Within DFT-PBE, GeO$_8$SnTi$_2$ in Immm is found to have a volume of 10.9 Å³/atom.
Within PBE+D3, a Sb substitutional on Sn (Sb$_\text{Sn}$) in O$_4$SiSn in Cmmm (1 in 4) (remark: doubtful: it includes the strain energy of another functional's geometry) is found to have a substitution energy of 2.06 eV.
the AlAsGaN (11$\bar{2}$0) surface in R3m (3.5 Å film) was studied in DFT-PBE, where its ionization energy equals 5.43 eV.
Within DFT-HSE06, GeO$_4$Si in P2$_1$/c is found to have a calculated widest gap near the Fermi level of 4.628 eV and a calculated gap between filled and empty levels of 4.628 eV.
Within DFT-PBEsol, a neutral As monovacancy (V$_\text{As}$) (site 1 of 6) in AlAs$_6$Ga$_4$In in P3m1 (36-atom cell) is found to have a mean outward shift of the defect site's first shell of neighbours of -0.293 Å and a largest shift of a host atom of 0.495 Å.
Within DFT-PBEsol, the (11-20) surface of HgZnSeTe in P3m1 (6.5 Å film) is found to have a calculated smallest direct gap of 1.403 eV.
Al$_4$As$_3$Ga$_4$P$_5$ in Cm was studied in DFT-r2SCAN, where its lattice constant a equals 25.69 Å, its lattice constant b equals 3.920 Å and its lattice constant c equals 6.789 Å.
Within DFT-PBE, the cobalt distannide (101) surface in I4/mcm (4.1 Å film) is found to have a density of states within about 0.2 eV of the Fermi level of 1.030 states/eV per atom.